DFT results

harmonic free energies on RPBE//rev-vdW-DF2 run on layer of adsorbed I atoms on Si/Ti-terminated C54 TiSi2(131) (lattice parameters a < b < c), 1.11 nm² cell (remark: not checked against measurements; rough, and ignores reactions) finished: equilibrium surface density of the adlayer, 200 °C, 10 Pa I2 = 5.4 per nm², equilibrium surface density of the adlayer, 300 °C, 10 Pa I2 = 5.4 per nm², equilibrium surface density of the adlayer, 400 °C, 10 Pa I2 = 5.4 per nm²
harmonic free energies on RPBE//rev-vdW-DF2 run on an adlayer of atomic N on Pt(111), 1.29 nm² cell (remark: rough, and ignores reactions) finished: equilibrium surface density of the adlayer, 200 °C, 10 Pa N2 = 0.0 per nm², equilibrium surface density of the adlayer, 300 °C, 10 Pa N2 = 0.0 per nm², equilibrium surface density of the adlayer, 400 °C, 10 Pa N2 = 0.0 per nm²
harmonic free energies on rev-vdW-DF2 run on an adlayer of atomic Zn on Cu(111), 0.9 nm² cell (remark: not checked against measurements; rough, and ignores reactions; a lower bound, as no denser layer was counted) finished: equilibrium coverage (200 °C, under 10 Pa of Zn) = 17.7 per nm², equilibrium coverage (300 °C, under 10 Pa of Zn) = 17.7 per nm², equilibrium coverage (400 °C, under 10 Pa of Zn) = 17.7 per nm²
harmonic free energies on rev-vdW-DF2 run on layer of adsorbed Cl atoms on Si-terminated ZrSi2(021) (c < a < b setting), 0.92 nm² cell (remark: not checked against measurements; rough, and ignores reactions; a lower bound, as no denser layer was counted) finished: equilibrium surface density of the adlayer, 200 °C, 10 Pa Cl2 = 10.9 per nm², equilibrium surface density of the adlayer, 300 °C, 10 Pa Cl2 = 10.9 per nm², equilibrium surface density of the adlayer, 400 °C, 10 Pa Cl2 = 10.9 per nm²
harmonic free energies on rev-vdW-DF2 run on an adlayer of atomic F on Mo/Si-terminated tetragonal MoSi2(110), 1.25 nm² cell (remark: not checked against measurements; rough, and ignores reactions; a lower bound, as no denser layer was counted) finished: equilibrium surface density of the adlayer, 200 °C, 10 Pa F2 = 16.8 per nm², equilibrium surface density of the adlayer, 300 °C, 10 Pa F2 = 16.8 per nm², equilibrium surface density of the adlayer, 400 °C, 10 Pa F2 = 16.8 per nm²
harmonic free energies on optB88-vdW//rev-vdW-DF2 run on an adlayer of NO on Sc/Si-terminated ScSi(010) (axes c < a < b), 1.16 nm² cell (remark: not checked against measurements; rough, and ignores reactions; a lower bound, as no denser layer was counted) finished: equilibrium surface density of the adlayer, 200 °C, 10 Pa NO = 8.6 per nm², equilibrium surface density of the adlayer, 300 °C, 10 Pa NO = 8.6 per nm², equilibrium surface density of the adlayer, 400 °C, 10 Pa NO = 8.6 per nm²
harmonic free energies on rev-vdW-DF2 run on an adlayer of atomic O on Ru(0001), 1.02 nm² cell (remark: rough, and ignores reactions; a lower bound, as no denser layer was counted) finished: equilibrium surface density of the adlayer, 200 °C, 10 Pa O2 = 15.7 per nm², equilibrium surface density of the adlayer, 300 °C, 10 Pa O2 = 15.7 per nm², equilibrium surface density of the adlayer, 400 °C, 10 Pa O2 = 15.7 per nm²
harmonic free energies on rev-vdW-DF2 run on an adlayer of CO on Si-terminated HfSi(210) (axes b < c < a), 1.07 nm² cell (remark: not checked against measurements; rough, and ignores reactions) finished: equilibrium surface density of the adlayer, 200 °C, 10 Pa CO = 5.6 per nm², equilibrium surface density of the adlayer, 300 °C, 10 Pa CO = 5.6 per nm², equilibrium surface density of the adlayer, 400 °C, 10 Pa CO = 0.0 per nm²
harmonic free energies on rev-vdW-DF2 run on an adlayer of NH3 on Hf/N-terminated HfN(100), 1.03 nm² cell (remark: not checked against measurements; rough, and ignores reactions) finished: equilibrium surface density of the adlayer, 200 °C, 10 Pa NH3 = 0.0 per nm², equilibrium surface density of the adlayer, 300 °C, 10 Pa NH3 = 0.0 per nm², equilibrium surface density of the adlayer, 400 °C, 10 Pa NH3 = 0.0 per nm²
harmonic free energies on optB88-vdW//rev-vdW-DF2 run on adsorbed layer of PF3 on Al-terminated NiAl(100), 1.0 nm² cell (remark: not checked against measurements; rough, and ignores reactions; a lower bound, as no denser layer was counted) finished: equilibrium surface density of the adlayer, 200 °C, 10 Pa PF3 = 3.0 per nm², equilibrium surface density of the adlayer, 300 °C, 10 Pa PF3 = 3.0 per nm², equilibrium surface density of the adlayer, 400 °C, 10 Pa PF3 = 3.0 per nm²
harmonic free energies on optB88-vdW//rev-vdW-DF2 run on layer of N adatoms on the Si-terminated (110) surface of Mo5Si3, 1.01 nm² cell (remark: not checked against measurements; rough, and ignores reactions) finished: equilibrium surface density of the adlayer, 400 °C, 10 Pa N2 = 1.0 per nm²
harmonic free energies on RPBE//rev-vdW-DF2 run on an adlayer of atomic H on Si/Ti-terminated Ti5Si3(0001), 1.44 nm² cell (remark: not checked against measurements; rough, and ignores reactions) finished: equilibrium surface density of the adlayer, 200 °C, 10 Pa H2 = 2.1 per nm², equilibrium surface density of the adlayer, 300 °C, 10 Pa H2 = 2.1 per nm², equilibrium surface density of the adlayer, 400 °C, 10 Pa H2 = 2.1 per nm²
harmonic free energies on r2SCAN+rVV10//rev-vdW-DF2 run on an adlayer of NH3 on Si-terminated MnP-type RhSi(011) (axes b < a < c), 1.58 nm² cell (remark: not checked against measurements; rough, and ignores reactions) finished: equilibrium surface density of the adlayer, 200 °C, 10 Pa NH3 = 0.6 per nm², equilibrium surface density of the adlayer, 300 °C, 10 Pa NH3 = 0.0 per nm², equilibrium surface density of the adlayer, 400 °C, 10 Pa NH3 = 0.0 per nm²
harmonic free energies on RPBE//rev-vdW-DF2 run on O/Rh(111) adlayer system with atomic O, 1.01 nm² cell (remark: rough, and ignores reactions) finished: equilibrium surface density of the adlayer, 200 °C, 10 Pa O2 = 7.9 per nm², equilibrium surface density of the adlayer, 300 °C, 10 Pa O2 = 7.9 per nm², equilibrium surface density of the adlayer, 400 °C, 10 Pa O2 = 7.9 per nm²
harmonic free energies on rev-vdW-DF2 run on hydrogen adatom layer on the CoSi2(110) surface exposing both cobalt and silicon, 1.21 nm² cell (remark: not checked against measurements; rough, and ignores reactions) finished: equilibrium surface density of the adlayer, 200 °C, 10 Pa H2 = 0.0 per nm², equilibrium surface density of the adlayer, 300 °C, 10 Pa H2 = 0.0 per nm², equilibrium surface density of the adlayer, 400 °C, 10 Pa H2 = 0.0 per nm²
harmonic free energies on optB88-vdW//rev-vdW-DF2 run on an adlayer of NH3 on Al-terminated Al3Ti(110), 1.4 nm² cell (remark: not checked against measurements; rough, and ignores reactions) finished: equilibrium surface density of the adlayer, 200 °C, 10 Pa NH3 = 0.0 per nm², equilibrium surface density of the adlayer, 300 °C, 10 Pa NH3 = 0.0 per nm², equilibrium surface density of the adlayer, 400 °C, 10 Pa NH3 = 0.0 per nm²
harmonic free energies on rev-vdW-DF2 run on PF3 overlayer on δ-Ni2Si(100) with Ni termination (Miller indices for b < a < c), 1.05 nm² cell (remark: not checked against measurements; rough, and ignores reactions) finished: equilibrium surface density of the adlayer, 200 °C, 10 Pa PF3 = 3.8 per nm², equilibrium surface density of the adlayer, 300 °C, 10 Pa PF3 = 2.9 per nm², equilibrium surface density of the adlayer, 400 °C, 10 Pa PF3 = 0.0 per nm²
harmonic free energies on RPBE//rev-vdW-DF2 run on layer of I adatoms on the Al-terminated (10-11) surface of Ni2Al3, 1.21 nm² cell (remark: not checked against measurements; rough, and ignores reactions) finished: equilibrium surface density of the adlayer, 200 °C, 10 Pa I2 = 5.8 per nm², equilibrium surface density of the adlayer, 300 °C, 10 Pa I2 = 5.8 per nm², equilibrium surface density of the adlayer, 400 °C, 10 Pa I2 = 5.8 per nm²
harmonic free energies on r2SCAN+rVV10//rev-vdW-DF2 run on adsorbed layer of PF3 on Al-terminated RuAl(100), 1.07 nm² cell (remark: not checked against measurements; rough, and ignores reactions) finished: equilibrium surface density of the adlayer, 300 °C, 10 Pa PF3 = 1.9 per nm², equilibrium surface density of the adlayer, 400 °C, 10 Pa PF3 = 0.9 per nm²
harmonic free energies on RPBE//rev-vdW-DF2 run on atomic F adlayer on the Ni/Si-terminated NiSi(010) surface (b < a < c), 1.16 nm² cell (remark: not checked against measurements; rough, and ignores reactions; a lower bound, as no denser layer was counted) finished: equilibrium surface density of the adlayer, 200 °C, 10 Pa F2 = 14.7 per nm², equilibrium surface density of the adlayer, 300 °C, 10 Pa F2 = 14.7 per nm², equilibrium surface density of the adlayer, 400 °C, 10 Pa F2 = 14.7 per nm²
harmonic free energies on r2SCAN+rVV10//rev-vdW-DF2 run on layer of adsorbed NH3 on the Al-terminated γ-TiAl(110) slab, 1.37 nm² cell (remark: not checked against measurements; rough, and ignores reactions) finished: equilibrium surface density of the adlayer, 200 °C, 10 Pa NH3 = 0.0 per nm², equilibrium surface density of the adlayer, 300 °C, 10 Pa NH3 = 0.0 per nm², equilibrium surface density of the adlayer, 400 °C, 10 Pa NH3 = 0.0 per nm²